{"compound": "Li2HfS3", "space_group": "C2/m, No. 12", "method": "r2SCAN meta-GGA", "elastic constant (C44) [GPa]": 26.4, "elastic constant (C55) [GPa]": 27.3, "elastic constant (C66) [GPa]": 42.8, "elastic constant (C15) [GPa]": 3.7, "elastic constant (C25) [GPa]": -2.4, "elastic constant (C35) [GPa]": -0.1}
{"compound": "Ga27As25N2", "space_group": "P1, No. 1", "method": "r2SCAN meta-GGA", "energy above hull [meV/atom]": 58, "cohesive energy [eV/atom]": 3.34, "density [g/cm³]": 5.37}